Computed values

compound; case; functional; remark; result
a single Mo adatom on W(110) with Ni in a quarter of its top layer; -; DFT (PBEsol); "not checked against measurements; the added element's arrangement is assumed"; "hopping diffusion barrier in the easiest direction 1.270 eV; barrier for exchange with a surface atom 1.424 eV"
gaseous SiH3Ph; name: phenylsilane; ωB97X-D3(BJ); -; "Si-H distance (center to ligand) 1.487 Å; Si-C distance (center to ligand) 1.867 Å; smallest C-Si-H angle 109 degrees; largest C-Si-H angle 111 degrees; smallest H-Si-H angle 108 degrees; largest H-Si-H angle 109 degrees"
orthorhombic antipolar HfO2 (space group No. 61, Pbca) containing zirconium on 75% of its cation sites; cell and ions relaxed to zero stress, single Zr24Hf8O64 SQS cell; r2SCAN+rVV10; not checked against measurements; energy relative to the polar Pca21 phase -15.3 meV per formula unit
Co interstitial in a-SiOCN with 11% H; +1 charge state, Fermi level at the middle of the gap, averaged over supercells using the most stable site in each; PBEsol on r2SCAN geometries; "not checked against measurements; the glass is a bond-switching model; this method may prefer other sites"; "solution energy (against bulk Co) 3.21 eV; solution energy (against a free Co atom) -2.61 eV"